Calculated properties

We ran mBEEF on Se substituting for Sb (site 1 of 2) in hexagonal GeSb4Te7 in P-3m1 (1 in 16) (remark: doubtful: it includes the strain energy of another functional's geometry) and found that its substitutional energy is 1.17 eV.
When a germanium substitutional on silicon (Ge_{Si}) (8-fold site) in V₃Ni₄Si₄ in No. 71 (1 of 12 replaced) is calculated with r²SCAN (remark: doubtful: it includes the strain energy of another functional's geometry), the substitutional energy is 0.23 eV.
When a niobium substitutional on tantalum (NbTa) (next to 3 Ge, 5 Si, 2 Ta and 2 Ti) in Ta₂Ti₆Si₅Ge₃ in No. 6 (1 of 4 replaced) is calculated with HSE (remark: doubtful: it includes the strain energy of another functional's geometry), the substitutional energy is -0.26 eV.
We ran PET-OMat-S (machine-learned potential) on Ga substituting for Cd (site 3 of 3) in CuCd6InO8 in P-42m (1 in 12) and found that its substitutional energy is -2.03 eV.